According to PW91, CaZrCo4Si4 in C2/m (uniaxial [010] strain of -2.25%) (remark: doubtful: the average over energy may be far from the value at the Fermi level itself, and can even change the other way) has a density of electronic states g(E) within roughly 0.2 eV on either side of the Fermi level of 0.534 states/eV per atom.
At the AM05 level, PdNiSi in P-62m (+2% biaxial strain in the (11-20) plane) shows a density of electronic states g(E) within roughly 0.2 eV on either side of the Fermi level of 0.257 states/eV per atom.
At the PBE+D3(BJ) level, PtMoS4 in P-6m2 shows a density of electronic states g(E) within roughly 0.2 eV on either side of the Fermi level of 0.524 states/eV per atom.
According to WC, Cr2PI in Pmn21 has a density of electronic states g(E) within roughly 0.2 eV on either side of the Fermi level of 0.661 states/eV per atom and a largest atomic spin magnetic moment of 2.862 Bohr magnetons.
According to vdW-DF-cx, In2B3N3As2 in R3m (under 6 GPa pressure) (remark: doubtful) has a density of electronic states g(E) within roughly 0.2 eV on either side of the Fermi level of 0.161 states/eV per atom.
According to GGA-PBE, W2MoSi6 in C2/m ((001) in-plane biaxial strain of -4.5%) has a density of electronic states g(E) within roughly 0.2 eV on either side of the Fermi level of 0.116 states/eV per atom, an E_strained − E_unstrained of 97.59 meV atom⁻¹ and a mean in-plane stress (negative in compression) of -27.19 GPa.
According to r²SCAN+rVV10, LaHfFe4Si4 in C2/m has a density of electronic states g(E) within roughly 0.2 eV on either side of the Fermi level of 0.689 states/eV per atom.
At the LDA level, PtCu3 in Pmmm shows a density of electronic states g(E) within roughly 0.2 eV on either side of the Fermi level of 0.330 states/eV per atom and an average electron speed at the Fermi level of 7.336 10⁵ m/s.